Calculated properties

formula & symmetry & case & theory & work function [eV] \\
\hline
2H-lanthanum(II) bromide & - & 2D form, 2-layer slab & PBE+D3 & 4.05 \\
titanium niobium molybdenum nitride (TiNb$_2$MoN$_4$) & P$\bar{6}$m2, No. 187 & (11$\bar{2}$0) slab, 5.8 Å thick layer & GGA-PBE & 3.66 \\